formula  symmetry  case  method  remark  ΔE_f [eV]
tetragonal Hf3ZrO8  No. 121  neutral interstitial Hf, 24-atom supercell, referenced to the pure elements  SCAN  doubtful: it includes the strain energy of another functional's geometry  4.0
monoclinic Ga3Al2As2Sb3  No. 8  neutral Sb antisite on the As site, 30-atom supercell, referenced to the pure elements  SevenNet-l3i5 (machine-learned potential)  -  0.5
TaSnSe4  P-3m1  neutral Se vacancy (next to 3 Ta), 24-atom cell, from the pure elements  optB88-vdW  doubtful: it includes the strain energy of another functional's geometry  2.5
rhombohedral K4BePAs  No. 160  neutral P antisite on the Be site, 28-atom supercell, referenced to the pure elements  PBE+D3  doubtful: it includes the strain energy of another functional's geometry  0.1